DFT results

| Formula | Case | Theory | Result |
|---|---|---|---|
| the second transition state in the aqueous cleavage of the Si-F bond of Si(OH)3-F by OH⁻ | 2 further explicit waters, etchant at 1 mol/L, associative path; at this point: Si-F breaks | B3LYP-D4/C-PCM | Si–F(leaving group) distance 2.132 angstrom; imaginary frequency magnitude 156 1/cm |
| the gas-phase insertion SiF4 + GeH2 → GeH2FSiF3 | - | ωB97X-D3(BJ) | r_Si–F (broken bond, product geometry) 3.29 angstrom; Si-F Mayer BO (cleaved bond, product) 0.03; new Si–Ge bond length in the product 2.37 angstrom; Mayer bond order of the product's new silicon–germanium bond 0.93; new Ge–F bond length in the product 1.75 angstrom; Mayer bond order of the product's new germanium–fluorine bond 0.92 |